| formula | symmetry | system | theory | remark | work function [eV] | experiment |
|---|---|---|---|---|---|---|
| TiSTe | - | Cl substituting for S (ClS) in a sheet, under +3% of biaxial strain in its plane, 1 in 12 | PBE | doubtful | 4.86 | - |
| IrNi2Au | Pmmm | (110) surface, 4.3 Å film | PBE | - | 5.16 | - |
| SnBiSbS4 | - | neutral Sb vacancy in a sheet, 28-atom cell | r2SCAN | doubtful | 5.77 | - |
| HfNi2Si2 | I4/mmm | (100) surface, 7.4 Å film | r2SCAN | - | 4.76 | - |
| (10-11) mitrofanovite Pt3Te4 surface | - | 3.4 Å film | PBE | - | 5.01 | - |
| Bi3Sb3Se4Te5 | - | neutral Se vacancy (VSe) (next to 2 Bi and 4 Sb) in a sheet, 30-atom cell | LDA | doubtful | 4.53 | - |
| TiPdSi2 | P21/m | (100) surface, 9.7 Å film | MS2 | - | 4.55 | - |
| Au3In | - | thin (100)-oriented layer, about 7 Å thick | LDA | - | 5.03 | - |
| (11-20) AlB2-type TaB2 surface | P6/mmm, #191 | 4.6 Å film | rev-vdW-DF2 | - | 5.43 | TaB2 (P6/mmm): work function 4.09 eV (298 K) |
| FeB-type TiSi | Pnma | (100) surface, 13.1 Å film | LDA | - | 3.23 | - |
| hcp Ag | P63/mmc | (0001) surface, 9.5 Å film | r2SCAN+D3(BJ) | - | 4.46 | Ag (phase not stated): work function 4.3 eV (vacuum work function) |
| (0 0 1) HfZrN2 surface | Pmmn, #59 | 16.5 Å film | rev-vdW-DF2 | - | 3.53 | - |
| CoAg2Cu | Ama2 | (100) surface, 4.3 Å film | PBEsol | - | 4.71 | - |
| (11-20) Pd2BiSb surface | P-6m2, #187 | 10.5 Å film | PBE | - | 4.43 | - |
| (10-10) ZrN surface | P63/mmc, #194 | 5.5 Å film | PBEsol | - | 2.81 | ZrN (Fm-3m): work function 3.9 eV |
| Heusler MnRh2Sn | Fm-3m | (110) surface, 8.8 Å film | PBEsol | - | 4.67 | - |
| HfTe2 | - | neutral antisite Te on the Hf sublattice (TeHf) in a sheet, 36-atom cell | PBE | - | 4.56 | - |
| (0 1 0) Mo4Ag surface | Fmmm, #69 | 6.6 Å film | PBE | - | 4.61 | - |
| ZrSeTe | P3m1, #156 | 2D sheet, 1 layer | LDA | - | 5.13 | - |
| InP | - | (110) film, about 8 Å thick, with Ga for the outermost In | AM05 | - | 5.09 | - |
| VO2(R) | - | (1 0 0) slab, 6.8 Å film | r2SCAN | - | 5.60 | VO2 (P21/c): work function 4.81 eV |
| (11-20) TiMoN2 surface | P-6m2, #187 | 8.6 Å film | LDA | - | 4.01 | - |
| CoAg | P-6m2 | (11-20) surface, 4.1 Å film | PBE | - | 4.32 | - |
| CoNiO4 | P2/m, #10 | 2D sheet, 3 layers | PBE+D3(BJ) | - | 7.67 | - |